When gaseous MoCl(CO)4⁺ (singlet, cation of: tetracarbonylchloromolybdenum) is calculated with ωB97X-D3(BJ) (remark: a ground state's spin is unsure), the maximum C-Mo-Cl angle is 141 deg.
When gaseous MoCpCl(CO)3⁻ (doublet, anion of: tricarbonylchloro(cyclopentadienyl)molybdenum) is calculated with ωB97X-D3(BJ), the maximum C-Mo-Cl angle is 148 deg, the minimum C–Mo–Cp angle is 111 deg, the ∠(C–Mo–Cp)_max is 131 deg and the angle between the Mo–Cl bond and the Mo–Cp centroid vector is 101 deg.